DFT results

When the Pm-3m YZn(100)/Fm-3m LiCl(100) interface, lattice match 2 is calculated with r²SCAN+rVV10 with HSE06 band edges (remark: this method failed a lab check: a barrier's change between two metals on one substrate), the n-SBH is 2.42 eV and the p-SBH is 5.48 eV.
We ran r²SCAN+rVV10 on Al-ended LiAlO₂(101) with a TiAl(101) overlayer and found that its film–substrate separation is 1.90 Å.
When I4/mmm ZrAl3(001) on Fm-3m CdF2(111) is calculated with r²SCAN+rVV10 (remark: this method failed a lab check: work of separation), the ideal work of separation is 1.42 J m⁻².
We ran r²SCAN+rVV10 on Ca-ended CaSnO₃(010) with a Re(0001) overlayer (remark: this method failed a lab check: a work of adhesion's change between two substrates) and found that its ideal work of separation is 1.22 J m⁻², its interfacial work of adhesion (bounded above by 2γ of the metal) is 1.22 J m⁻² and its contact angle (CA) is 128 deg.
When the Fm-3m DyH₂(111)/R-3c Al₂O₃(0001) interface is calculated with r²SCAN+rVV10 with HSE06 band edges (remark: this method failed a lab check: a barrier's change between two metals on one substrate; 4f levels left out), the n-SBH is 3.58 eV and the p-SBH is 4.62 eV.
When the P6₃/mmc Ti(0001)/Fm-3m RbI(100) interface, lattice match 3 is calculated with r²SCAN+rVV10 with HSE06 band edges (remark: this method failed a lab check: a barrier's change between two metals on one substrate), the n-SBH is 0.674 eV and the p-SBH is 3.93 eV.
We ran r²SCAN+rVV10 on a C2/c PrNbO₄(110)/I4/mmm BaO₂(001) junction and found that its ideal work of separation is 0.736 J m⁻², its shortest interatomic distance across the interface is 2.36 Å and its interfacial dipole shift is -0.318 eV.
When P-3m1 MgBr2(0001) on P-3m1 Pd3P2S8(0001) is calculated with r²SCAN+rVV10, the ideal work of separation is 0.0857 J m⁻², the shortest interatomic distance across the interface is 3.75 Å and the interfacial dipole shift is 0.0416 eV.
We ran r²SCAN+rVV10 on a Fm-3m TiC(100)/Fm-3m MgO(100) junction, lattice match 2 and found that its shortest interatomic distance across the interface is 2.60 Å and its interfacial dipole shift is 0.669 eV.
We ran r²SCAN+rVV10 with HSE06 band edges on F-43m GaAs(110) with an Amm2 KNbO₃(010) overlayer and found that its E_v(KNbO₃) - E_v(GaAs) is -3.49 eV and its E_c(KNbO₃) - E_c(GaAs) is -1.50 eV.
When monolayer WSi₂N₄ contacted by Mg(0001) is calculated with r²SCAN+rVV10, the unrelaxed W_sep is 0.212 J m⁻², the vertical separation d_z at the interface is 3.86 Å, the WF of the contact is 3.89 eV and the vacuum level shift on adding the 2D layer is -0.295 eV.
We ran r²SCAN+rVV10 on a P6/mmm TiB₂(0001)/F-43m ZnS(110) junction and found that its shortest interatomic distance across the interface is 2.42 Å and its interfacial dipole shift is 0.761 eV.
When LaPtAlO (space group P4/nmm) is calculated with DFT (PBEsol), the elastic shear modulus is 40 GPa and the Young's modulus E is 103 GPa.
We ran r²SCAN+rVV10 on a Fm-3m SrCl₂(111)/R-3m Ca₂PI(0001) junction and found that its ideal work of separation is 0.457 J m⁻², its shortest interatomic distance across the interface is 2.94 Å and its interfacial dipole shift is -0.770 eV.
When Fm-3m NaF(100) on Cmcm CaPtO3(011) is calculated with r²SCAN+rVV10 with HSE06 band edges, the E_v(NaF) - E_v(CaPtO₃) is -3.43 eV and the E_c(NaF) - E_c(CaPtO₃) is 2.29 eV.
We ran HSE06 + spin-orbit coupling on the GaP/GaSb₀.₁₂₅P₀.₈₇₅ interface grown on GaP(110) and found that its E_c(GaSb0.125P0.875) - E_c(GaP) is -0.175 eV, its E_v(GaP) - E_v(GaSb0.125P0.875) is -0.472 eV, its computed energy gap of GaP is 2.22 eV and its computed energy gap of GaSb0.125P0.875 is 1.57 eV.
When the P6/mmm TaB₂(10-11)/P2/c InNbO₄(110) interface is calculated with r²SCAN+rVV10 with HSE06 band edges (remark: this method failed a lab check: a barrier's change between two metals on one substrate), the n-SBH is 0.910 eV and the p-SBH is 3.96 eV.
When a Fm-3m NaBr(100)/Immm RbO(001) junction, lattice match 2 is calculated with r²SCAN+rVV10, the ideal work of separation is 0.0930 J m⁻², the shortest interatomic distance across the interface is 3.68 Å and the interfacial dipole shift is 0.0531 eV.
When a Pa-3 RuS₂(100)/Pnnm FeP₂(101) junction is calculated with r²SCAN+rVV10, the ideal work of separation is 2.96 J m⁻², the shortest interatomic distance across the interface is 2.16 Å and the interfacial dipole shift is -0.324 eV.
We ran r²SCAN+rVV10 with HSE06 band edges on Fd-3m Ge(110) with a Pm-3m SrTiO₃(100) overlayer, lattice match 3 and found that its E_v(SrTiO₃) - E_v(Ge) is -3.25 eV and its E_c(SrTiO₃) - E_c(Ge) is -0.585 eV.
We ran r²SCAN+rVV10 on a P6₃/mmc Ti(10-11)/P6₃22 CaTa₄O₁₁(11-20) junction (remark: this method failed a lab check: work of separation) and found that its ideal work of separation is 3.06 J m⁻².
We ran r²SCAN+rVV10 on Pm-3m YMg(100) on F-43m ZnS(100), fit 2 (remark: this method failed a lab check: work of separation) and found that its ideal work of separation is 3.35 J m⁻².
We ran DFT (r2SCAN) on the Pb/Cd₂SeTe(001) contact and found that its γ_int is 0.294 J m⁻².
We ran DFT (r2SCAN) on PbY₂SnTa₂O₁₂ (space group P2/c) and found that its density ρ is 7.77 g/cc, its E_compound − E_competing phases is 15 meV per atom and its cohesive energy E_c is 6.41 eV per atom.